Computed values

When the Ta-doped (10-13)[1-210] symmetric tilt GB in hcp Ru (one solute atom per 0.67 nm²) is calculated with RPBE (remark: only its sign in r2SCAN was checked against measurements), the Rice-Wang change in work of separation per solute atom, solute at its most stable site on either fracture surface (negative if embrittling) is 0.21 eV. When wurtzite AlN with 4.17% Be and 4.17% Zr on the cation sublattice (stress-free, one quasi-random Al44Be2Zr2N48 cell) is calculated with r²SCAN+rVV10 (remark: this method missed its lab check), the k_t² is 8.1 %. We ran transition-state theory on optB88-vdW//r²SCAN+rVV10 on bis(ethylbenzene)molybdenum adsorbed on a full inhibitor layer of butylphosphonic acid (bound by BuPO3H2 → PC4H10O3* + ½ H2; 5.4 per nm²) on clean W(110) surface (1.48 nm² cell) (remark: not checked against measurements; with estimated vibrations) and found that its log10 of the molecular desorption rate constant in s⁻¹ at 150 °C is 9.2, its log10 of the molecular desorption rate constant in s⁻¹ at 250 °C is 11.0 and its log10 of the molecular desorption rate constant in s⁻¹ at 350 °C is 12.1. We ran HSE06 on r²SCAN+rVV10 geometries on HfO2 (polar orthorhombic Pca2₁) doped with Al on 6.25% of the cation sublattice and charge-balanced by vacancies on 1.56% of O sites ((001) film at 0% biaxial strain, one quasi-random Hf30Al2O63 cell) (remark: not checked against measurements) and found that its calculated band gap (counting any defect levels) is 5.40 eV. We ran binary-encounter-Bethe (BEB) theory on Hartree-Fock orbitals with an ωB97M-V threshold on gaseous ZnMe(dmp) (name: (3-dimethylaminopropyl)(methyl)zinc) (remark: not checked against measurements) and found that its ⟨σ_ion v⟩ for Maxwellian electrons at kT_e = 2 eV is 6.2e-16 m³/s, its ⟨σ_ion v⟩ for Maxwellian electrons at kT_e = 3 eV is 4.4e-15 m³/s, its ⟨σ_ion v⟩ for Maxwellian electrons at kT_e = 5 eV is 2.7e-14 m³/s and its ⟨σ_ion v⟩ for Maxwellian electrons at kT_e = 10 eV is 1.4e-13 m³/s. We ran ωB97M-V//r²SCAN+rVV10 on the reaction O-H* + SiH3(NiPr2) → O-SiH3* + HNiPr2 (first ligand exchange) on Ge(100)-2×1 covered by OH and H (one each per dimer), same-side OH arrangement along the dimer row (1.28 nm² cell) (remark: not checked against measurements; includes a rearrangement after desorption; the by-product is still bonded) and found that its product desorption energy is -0.12 eV. When an O atom (bonded to 2 In and 2 Zn; 3.89 Å from the defect) at interstitial H (charge -1; as a hydroxyl; nearest metals Zn at 2.5 Å, In at 2.6 Å, Zn at 2.6 Å, In at 3.0 Å and Zn at 3.0 Å) in amorphous InGaZnO4 of low density (4.75 g/cm³) is calculated with HSE06 on r²SCAN geometries (remark: such values missed their lab check; a learned potential made the glass; it may ionize in a larger cell; metals trap two of the electrons, and in HSE06 such forms are almost never as stable as charge +1), the oxygen-17 quadrupolar coupling C_Q is -2.26 MHz. When the transition state of the gas-phase reaction Hf(CH3O)(MeCp)2(CH3) + Si(NH2)4 → Hf(NHSi(NH2)3)(MeCp)2(CH3) + CH3OH (singlet path; second reactant: a molecular model of an amino group; surface modeled: silicon nitride) is calculated with ωB97X-D3(BJ), the d(Hf–O) of the breaking bond is 2.41 Å, the order of the breaking hafnium-oxygen bond from Mayer analysis is 0.42, the d(H–N) of the breaking bond is 1.37 Å, the order of the breaking hydrogen-nitrogen bond from Mayer analysis is 0.28, the length of the developing hafnium–nitrogen bond is 2.26 Å and the Mayer bond order of the forming Hf-N bond is 0.74.